Simulation summary

At the PBEsol level, CaFeTeO6 in P312 (spins parallel) shows a volume of 12.3 Å³ per atom.